Calculated properties

With r2SCAN, we obtain for Sb incorporated on As or P sites at the In₀.₅Al₀.₅As/InP(001) heterojunction interface (1.43×10¹⁴ per cm²) an energy relative to the main interface site (in place of P, in the interior of InP) of 0.02 eV, an energy relative to the main interface site (in place of P, in the sixth atomic layer of InP) of 0.02 eV, an energy relative to the main interface site (in place of P, in the fourth atomic layer of InP) of 0.02 eV, an energy relative to the main interface site (in place of P, in the second atomic layer of InP) of 0.00 eV, an energy relative to the main interface site (in place of As, in the first atomic layer of In0.5Al0.5As) of 0.04 eV and an energy relative to the main interface site (in place of As, in the interior of In0.5Al0.5As) of 0.06 eV.
Calculations on Sb-doped WSi₂(110)/Si(001) interface (Sb on Si site) (1.12×10¹⁴ per cm²) with HSE06 (remark: a nearly equal site gives another shift; an idealized interface; the same calculation in r2SCAN failed its lab check) yield an energy relative to the main interface site (in place of Si, in the interior of Si) of 0.97 eV, an energy relative to the main interface site (in place of Si, in the third atomic layer of Si) of 0.37 eV, an energy relative to the main interface site (in place of Si, in the first atomic layer of Si) of 0.00 eV and an energy relative to the main interface site (in place of Si, in the interior of WSi2) of 2.41 eV.
With HSE06, we obtain for B_Si at the B-type CoSi₂/Si(111) interface (1.95×10¹⁴ per cm²) (remark: another sort of site lies lower; the contact is strongly strained; a lone dopant may differ; an idealized interface; the same calculation in r2SCAN failed its lab check) an energy relative to the main interface site (in place of Si, in the interior of Si) of 0.26 eV, an energy relative to the main interface site (in place of Si, in the third atomic layer of Si) of 0.00 eV, an energy relative to the main interface site (in place of Si, in the second atomic layer of Si) of 0.08 eV and an energy relative to the main interface site (in place of Si, in the interior of CoSi2) of 0.42 eV.
Calculations on Zn incorporated on Al or Ga sites at the Al₀.₂₅Ga₀.₇₅As/GaAs(001) heterojunction interface (1.56×10¹⁴ per cm²) with HSE06 yield an energy relative to the main interface site (in place of Ga, in the interior of GaAs) of -0.02 eV, an energy relative to the main interface site (in place of Ga, in the third atomic layer of GaAs) of 0.00 eV, an energy relative to the main interface site (in place of Ga, in the first atomic layer of GaAs) of 0.02 eV and an energy relative to the main interface site (in place of Al, in the interior of Al0.25Ga0.75As) of 0.04 eV.
Calculations on Sn in place of Ge at the interface of TiGe2(010) on Ge(001) (1.24×10¹⁴ per cm²) with r2SCAN (remark: the contact is strongly strained; an idealized interface; this method failed its lab check) yield an energy relative to the main interface site (in place of Ge, in the interior of Ge) of 0.35 eV, an energy relative to the main interface site (in place of Ge, in the seventh atomic layer of Ge) of 0.34 eV, an energy relative to the main interface site (in place of Ge, in the third atomic layer of Ge) of 0.15 eV, an energy relative to the main interface site (in place of Ge, in the second atomic layer of Ge) of 0.03 eV, an energy relative to the main interface site (in place of Ge, in the first atomic layer of Ge) of 0.00 eV and an energy relative to the main interface site (in place of Ge, in the interior of TiGe2) of 0.40 eV.
With r2SCAN, we obtain for In in place of Si at the interface of Er3Si5(0001) on Si(111) (1.3×10¹⁴ per cm²) (remark: an idealized interface; this method failed its lab check) an energy relative to the main interface site (in place of Si, in the interior of Si) of 1.00 eV, an energy relative to the main interface site (in place of Si, in the sixth atomic layer of Si) of 0.86 eV, an energy relative to the main interface site (in place of Si, in the third atomic layer of Si) of 0.59 eV, an energy relative to the main interface site (in place of Si, in the second atomic layer of Si) of 0.00 eV, an energy relative to the main interface site (in place of Si, in the first atomic layer of Si) of 0.18 eV and an energy relative to the main interface site (in place of Si, in the second atomic layer of Er3Si5) of 0.12 eV.
With HSE06, we obtain for Se-doped Y₃Si₅(0001)/Si(111) interface (Se on Si site) (1.3×10¹⁴ per cm²) (remark: a lone dopant may differ; an idealized interface; the same calculation in r2SCAN failed its lab check) an energy relative to the main interface site (in place of Si, in the interior of Si) of 1.77 eV, an energy relative to the main interface site (in place of Si, in the third atomic layer of Si) of 1.64 eV, an energy relative to the main interface site (in place of Si, in the second atomic layer of Y3Si5) of 0.00 eV and an energy relative to the main interface site (in place of Si, in the interior of Y3Si5) of -0.95 eV.
With r2SCAN, we obtain for interstitial Na at the Si₀.₇₅Ge₀.₂₅/Si(110) interface (1.19×10¹⁴ per cm²) (remark: the alloy is an ordered stand-in) an energy relative to the main interface site (as an interstitial, in the interior of Si) of 0.15 eV, an energy relative to the main interface site (as an interstitial, in the interface) of 0.00 eV and an energy relative to the main interface site (as an interstitial, in the interior of Si0.75Ge0.25) of -0.01 eV.
With r2SCAN, we obtain for Fe in place of Al, Ga or In at the interface of In0.5Al0.5As on In0.5Ga0.5As(001) (1.44×10¹⁴ per cm²) an energy relative to the main interface site (in place of Al, in the first atomic layer of In0.5Al0.5As) of 0.04 eV, an energy relative to the main interface site (in place of In, in the interior of In0.5Al0.5As) of 0.12 eV and an energy relative to the main interface site (in place of Al, in the interior of In0.5Al0.5As) of 0.07 eV.
Calculations on Ge incorporated on Al or Ga sites at the AlAs/GaAs(001) heterojunction interface (1.56×10¹⁴ per cm²) with HSE06 yield an energy relative to the main interface site (in place of Ga, in the interior of GaAs) of 0.03 eV, an energy relative to the main interface site (in place of Ga, in the second atomic layer of GaAs) of 0.03 eV, an energy relative to the main interface site (in place of Al, in the first atomic layer of AlAs) of 0.00 eV and an energy relative to the main interface site (in place of Al, in the interior of AlAs) of 0.00 eV.
With r2SCAN, we obtain for Li interstitial at the abrupt Si(001)/SiO₂ interface (1.69×10¹⁴ per cm²) (remark: energies inside the insulator are largely the cost of charging the slab; a lone dopant may differ; an idealized interface; this method failed its lab check) an energy relative to the main interface site (as an interstitial, in the interior of Si) of 0.90 eV, an energy relative to the main interface site (as an interstitial, in the interface) of 0.00 eV and an energy relative to the main interface site (as an interstitial, in the interior of SiO2) of 1.28 eV.
With r2SCAN, we obtain for Se-doped TiSi(111)/Si(001) interface (Se on Si site) (1.12×10¹⁴ per cm²) (remark: an idealized interface; this method failed its lab check) an energy relative to the main interface site (in place of Si, in the interior of TiSi) of 1.97 eV.
With HSE06, we obtain for B in place of Ge or Si at the interface of Si on Si0.75Ge0.25(001) (1.66×10¹⁴ per cm²) (remark: the alloy is an ordered stand-in) an energy relative to the main interface site (in place of Si, in the interior of Si0.75Ge0.25) of 0.01 eV, an energy relative to the main interface site (in place of Si, in the third atomic layer of Si0.75Ge0.25) of 0.00 eV, an energy relative to the main interface site (in place of Si, in the second atomic layer of Si0.75Ge0.25) of 0.01 eV and an energy relative to the main interface site (in place of Si, in the interior of Si) of 0.11 eV.
Calculations on Pt₂Si(001)/Si(001) interface with B substituted for Si (1.69×10¹⁴ per cm²) with HSE06 (remark: the contact is strongly strained; an idealized interface; the same calculation in r2SCAN failed its lab check) yield an energy relative to the main interface site (in place of Si, in the interior of Si) of 0.57 eV, an energy relative to the main interface site (in place of Si, in the third atomic layer of Si) of 0.11 eV, an energy relative to the main interface site (in place of Si, in the first atomic layer of Si) of 0.00 eV and an energy relative to the main interface site (in place of Si, in the interior of Pt2Si) of 1.28 eV.
Calculations on H as an interstitial at the interface of NiSi(212) on Si(001) (1.69×10¹⁴ per cm²) with r2SCAN (remark: a nearly equal site gives another shift; the contact is strongly strained; an idealized interface; this method failed its lab check) yield an energy relative to the main interface site (as an interstitial, in the interior of Si) of 1.42 eV, an energy relative to the main interface site (as an interstitial, in the interface) of 0.00 eV and an energy relative to the main interface site (as an interstitial, in the interior of NiSi) of 0.72 eV.
Calculations on B incorporated on Ge or Si sites at the SiO₂/Si₀.₅Ge₀.₅(001) heterojunction interface (1.62×10¹⁴ per cm²) with HSE06 (remark: energies inside the insulator are largely the cost of charging the slab; an idealized interface; this method failed its lab check) yield an energy relative to the main interface site (in place of Si, in the interior of Si0.5Ge0.5) of 0.23 eV, an energy relative to the main interface site (in place of Si, in the second atomic layer of Si0.5Ge0.5) of 0.05 eV and an energy relative to the main interface site (in place of Ge, in the second atomic layer of Si0.5Ge0.5) of 0.00 eV.
Calculations on the CaF₂/Si(111) heterojunction with C replacing an interfacial Si atom (1.95×10¹⁴ per cm²) with HSE06 (remark: an idealized interface; this method failed its lab check) yield an energy relative to the main interface site (in place of Si, in the interior of Si) of 0.02 eV and an energy relative to the main interface site (in place of Si, in the third atomic layer of Si) of 0.00 eV.
With r2SCAN, we obtain for interstitial F at the Al(001)/Si(001) interface (1.69×10¹⁴ per cm²) (remark: another sort of site lies lower; the contact is strongly strained; a lone dopant may differ; an idealized interface; this method failed its lab check) an energy relative to the main interface site (as an interstitial, in the interior of Si) of 2.29 eV, an energy relative to the main interface site (as an interstitial, in the interface) of 0.00 eV, an energy relative to the main interface site (as an interstitial, in the interior of Al) of 1.76 eV and an energy relative to the main interface site (in place of Al, in the interior of Al) of 1.37 eV.
Calculations on interstitial copper at the C54 TiSi₂(111)/Si(001) interface (1.12×10¹⁴ per cm²) with HSE06 (remark: another sort of site lies lower; an idealized interface; the same calculation in r2SCAN failed its lab check) yield an energy relative to the main interface site (as an interstitial, in the interior of Si) of 1.67 eV, an energy relative to the main interface site (as an interstitial, in the interface) of 0.00 eV, an energy relative to the main interface site (in place of Ti, in the second atomic layer of C54-TiSi2) of -0.68 eV and an energy relative to the main interface site (as an interstitial, in the interior of C54-TiSi2) of 1.96 eV.
Calculations on bismuth replacing germanium or silicon at the interface of C49-TiSi₂(010) on Si₀.₅Ge₀.₅(001) (1.62×10¹⁴ per cm²) with HSE06 (remark: a lone dopant may differ; an idealized interface; the same calculation in r2SCAN failed its lab check) yield an energy relative to the main interface site (in place of Ge, in the interior of Si0.5Ge0.5) of 1.56 eV, an energy relative to the main interface site (in place of Si, in the third atomic layer of Si0.5Ge0.5) of 0.94 eV, an energy relative to the main interface site (in place of Si, in the first atomic layer of C49-TiSi2) of 0.00 eV and an energy relative to the main interface site (in place of Si, in the interior of C49-TiSi2) of 2.91 eV.
With HSE06, we obtain for H_i at the Ti₅Si₃(0001)/Si(111) interface (1.95×10¹⁴ per cm²) (remark: the contact is strongly strained; an idealized interface; the same calculation in r2SCAN failed its lab check) an energy relative to the main interface site (as an interstitial, in the interior of Si) of 1.80 eV, an energy relative to the main interface site (as an interstitial, in the interface) of 0.00 eV and an energy relative to the main interface site (as an interstitial, in the interior of Ti5Si3) of -0.53 eV.
Calculations on H_i at the Y₃Si₅(0001)/Si(111) interface (1.3×10¹⁴ per cm²) with HSE06 (remark: an idealized interface; the same calculation in r2SCAN failed its lab check) yield an energy relative to the main interface site (as an interstitial, in the interior of Si) of 2.60 eV, an energy relative to the main interface site (as an interstitial, in the interface) of 0.00 eV and an energy relative to the main interface site (as an interstitial, in the interior of Y3Si5) of 0.64 eV.
With r2SCAN, we obtain for S incorporated on As or P sites at the In₀.₅Ga₀.₅As/InP(001) heterojunction interface (1.43×10¹⁴ per cm²) an energy relative to the main interface site (in place of P, in the interior of InP) of 0.04 eV, an energy relative to the main interface site (in place of P, in the sixth atomic layer of InP) of 0.04 eV, an energy relative to the main interface site (in place of P, in the fourth atomic layer of InP) of 0.02 eV, an energy relative to the main interface site (in place of P, in the second atomic layer of InP) of 0.00 eV, an energy relative to the main interface site (in place of As, in the first atomic layer of In0.5Ga0.5As) of 0.05 eV and an energy relative to the main interface site (in place of As, in the interior of In0.5Ga0.5As) of 0.06 eV.
Calculations on tellurium impurity on the Si site at the C49 TiSi₂(010)/Si(001) interface (1.69×10¹⁴ per cm²) with HSE06 (remark: the contact is strongly strained; a lone dopant may differ; an idealized interface; the same calculation in r2SCAN failed its lab check) yield an energy relative to the main interface site (in place of Si, in the interior of Si) of 2.67 eV, an energy relative to the main interface site (in place of Si, in the third atomic layer of Si) of 1.74 eV, an energy relative to the main interface site (in place of Si, in the first atomic layer of C49-TiSi2) of 0.00 eV and an energy relative to the main interface site (in place of Si, in the interior of C49-TiSi2) of 3.44 eV.
Calculations on Mn_Al, Mn_Ga or Mn_In at the In₀.₅Al₀.₅As/In₀.₅Ga₀.₅As(001) interface (1.44×10¹⁴ per cm²) with r2SCAN yield an energy relative to the main interface site (in place of In, in the interior of In0.5Ga0.5As) of 0.09 eV, an energy relative to the main interface site (in place of Ga, in the interior of In0.5Ga0.5As) of -0.02 eV, an energy relative to the main interface site (in place of Ga, in the eighth atomic layer of In0.5Ga0.5As) of -0.02 eV, an energy relative to the main interface site (in place of In, in the fourth atomic layer of In0.5Ga0.5As) of 0.10 eV, an energy relative to the main interface site (in place of Ga, in the fourth atomic layer of In0.5Ga0.5As) of 0.00 eV and an energy relative to the main interface site (in place of Ga, in the second atomic layer of In0.5Ga0.5As) of 0.01 eV.
With r2SCAN, we obtain for H in an interstitial site at the interface between NiSi₂(110) and the Si(110) substrate (1.59×10¹⁴ per cm²) (remark: another sort of site lies lower; an idealized interface; this method failed its lab check) an energy relative to the main interface site (as an interstitial, in the interior of Si) of 1.14 eV, an energy relative to the main interface site (in place of Si, in the interface) of -0.09 eV, an energy relative to the main interface site (as an interstitial, in the interface) of 0.00 eV, an energy relative to the main interface site (in place of Si, in the first atomic layer of NiSi2) of -0.07 eV, an energy relative to the main interface site (in place of Si, in the interior of NiSi2) of 0.32 eV and an energy relative to the main interface site (as an interstitial, in the interior of NiSi2) of 1.30 eV.
Calculations on S-doped NiGe(212)/Ge(001) interface (S on Ge site) (1.55×10¹⁴ per cm²) with r2SCAN (remark: a nearly equal site gives another shift; the contact is strongly strained; an idealized interface; this method failed its lab check) yield an energy relative to the main interface site (in place of Ge, in the interior of Ge) of 1.73 eV, an energy relative to the main interface site (as an interstitial, in the interior of Ge) of 1.84 eV, an energy relative to the main interface site (in place of Ge, in the seventh atomic layer of Ge) of 1.62 eV, an energy relative to the main interface site (in place of Ge, in the third atomic layer of Ge) of 0.63 eV, an energy relative to the main interface site (in place of Ge, in the first atomic layer of Ge) of 0.00 eV and an energy relative to the main interface site (in place of Ge, in the second atomic layer of NiGe) of 0.05 eV.
Calculations on CoSi₂(001) contact to Si(001) with a seven-fold interface and tin substituted for silicon there (1.69×10¹⁴ per cm²) with r2SCAN (remark: the contact is strongly strained; a lone dopant may differ; an idealized interface; this method failed its lab check) yield an energy relative to the main interface site (in place of Si, in the second atomic layer of CoSi2) of 0.00 eV and an energy relative to the main interface site (in place of Si, in the interior of CoSi2) of 0.99 eV.
With HSE06, we obtain for Ga_Si substitutional defect at the C54 TiSi₂(010)/Si(001) interface (1.35×10¹⁴ per cm²) (remark: the contact is strongly strained; an idealized interface; the same calculation in r2SCAN failed its lab check) an energy relative to the main interface site (in place of Si, in the interior of Si) of 1.43 eV, an energy relative to the main interface site (in place of Si, in the third atomic layer of Si) of 0.44 eV, an energy relative to the main interface site (in place of Si, in the second atomic layer of Si) of 0.13 eV, an energy relative to the main interface site (in place of Si, in the first atomic layer of Si) of 0.00 eV and an energy relative to the main interface site (in place of Si, in the interior of C54-TiSi2) of 0.87 eV.
Calculations on In in place of Si at the interface of SiO2 on Si(111), abrupt model (1.95×10¹⁴ per cm²) with HSE06 (remark: energies inside the insulator are largely the cost of charging the slab; an idealized interface; this method failed its lab check) yield an energy relative to the main interface site (in place of Si, in the interior of Si) of 0.41 eV and an energy relative to the main interface site (in place of Si, in the third atomic layer of Si) of 0.00 eV.
With HSE06, we obtain for interfacial Si occupying the In site at the Au(001)/InP(001) contact (1.43×10¹⁴ per cm²) (remark: a nearly equal site gives another shift; an idealized interface; the same calculation in r2SCAN failed its lab check on Si and Ge) an energy relative to the main interface site (in place of In, in the interior of InP) of 0.71 eV, an energy relative to the main interface site (in place of In, in the third atomic layer of InP) of 0.00 eV and an energy relative to the main interface site (in place of In, in the first atomic layer of InP) of 0.13 eV.
Calculations on H in an interstitial site at the interface between TiN(111) and the Si(111) substrate (1.95×10¹⁴ per cm²) with r2SCAN (remark: another sort of site lies lower; the contact is strongly strained; an idealized interface; this method failed its lab check) yield an energy relative to the main interface site (as an interstitial, in the interior of Si) of 2.27 eV, an energy relative to the main interface site (as an interstitial, in the interface) of 0.00 eV, an energy relative to the main interface site (in place of Si, in the interface) of -0.11 eV and an energy relative to the main interface site (as an interstitial, in the interior of TiN) of 3.25 eV.